At the r²SCAN+rVV10 level, initially bare HfO2(-111) (monoclinic phase) + 6.9 HCl/nm² adsorbed (1.31 nm² cell) (remark: a rebuilt layer, which a real surface needn't reach; from a provisional projection) shows a mean Cl-Hf ICOHP (added Cl bonded to 1 Hf) of -3.88 eV and a mean Cl-Hf bond order ICOBI (added Cl bonded to 1 Hf) of 0.61.